First-principles data

Calculations on Br/Ru(10-10) with 6.5 Br atoms nm⁻² adsorbed on the originally clean surface (0.92 nm² surface cell) with r²SCAN+rVV10 (remark: from a provisional projection; r2SCAN+rVV10's magnetism here may be an artefact) yield a mean ICOHP per Br–Ru bond, added Br with 3 Ru neighbours of -1.57 eV and a mean ICOBI per Br–Ru bond, added Br with 3 Ru neighbours of 0.25.